DFT results

CCSD(T)//ωB97X-D3(BJ) predicts that the gas-phase dissociative electron attachment e⁻ + iPrCp → C8H10⁻ (SMILES CC(C)C1=CC=C[C]1) + H (parent molecule: isopropylcyclopentadienyl radical) (remark: not checked against measurements) has a thermodynamic energy threshold E_thr at 0 K of 3.11 eV.
r2SCAN-D4//ωB97X-D3(BJ) predicts that the gas-phase dissociative electron attachment e⁻ + Ru(CO)3(NCMe) → Ru(CO)2(NCMe)⁻ + CO (NCMe: acetonitrile) (remark: not checked against measurements) has a thermodynamic energy threshold E_thr at 0 K of 0.78 eV.